Simulation summary

crystal  symmetry  method  rms displacement at 298 K (S, a) [Å]  rms displacement at 298 K (S, b) [Å]  rms displacement at 298 K (S, c) [Å]  rms displacement at 298 K (Cl, a) [Å]  rms displacement at 298 K (Cl, b) [Å]  rms displacement at 298 K (Cl, c) [Å]
Pr3AsS5Cl2  Cc  r²SCAN  0.097  0.100  0.100  0.153  0.127  0.125